First-principles data

1. clean Au(111), ordered monolayer of the sulfonic acid C18H38O3S (R-SO3H → RSO3* + ½ H2, R = octadecyl), packing density 3.92 molecules/nm², 2 per supercell: rev-vdW-DF2 (remark: this kind of calculation missed its lab check; such tilts were far too large; without the herringbone reconstruction) mean chain tilt from the substrate normal 47 °
2. gaseous Ti(MeCp)H3⁻, doublet, anion of: trihydrido(methylcyclopentadienyl)titanium: ωB97X-D3(BJ) smallest H-Ti-MeCp angle 108 degrees, largest H-Ti-MeCp angle 131 degrees